PBEsol+D3(BJ) run on MgSiO3 [Pmma] (remark: doubtful: it includes the strain energy of another functional's geometry) finished: total energy with respect to the Cmcm structure = -14.27 meV per atom
WC run on zirconium monosilicide [Fm-3m, No. 225] (remark: doubtful: it includes the strain energy of another functional's geometry) finished: total energy with respect to the Cmcm structure = 266.3 meV per atom